{"formula": "α-MoO3", "sg": "Pnma", "case": "Se on O's site, on the 4c site with 1 Mo neighbours at a mean 1.67 Å", "xc": "r2SCAN+rVV10", "distance from the Se atom to its nearest neighbour, O (charge +6) [Å]": 1.70, "displacement of the Se atom from the lattice site (charge +6) [Å]": 1.21, "distance from the Se atom to its nearest neighbour, O (charge +4) [Å]": 1.80, "displacement of the Se atom from the lattice site (charge +4) [Å]": 0.59, "distance from the Se atom to its nearest neighbour, O (charge +2) [Å]": 1.81, "displacement of the Se atom from the lattice site (charge +2) [Å]": 0.47}